compound & symmetry & system & observed & method & mean electron effective mass [electron masses] \\
\hline
Ag$_2$CdSiS$_3$Te & Cm & ε$_{biax}$ = +2.4% in the (001) plane & - & HLE17 & 0.23 \\
2H-GaP & - & - & GaP (F-43m): electron mass = 0.25 m_e (n-type, cyclotron mass, B along [100], pulsed-field cyclotron resonance) & SCAN+rVV10 & 0.18 \\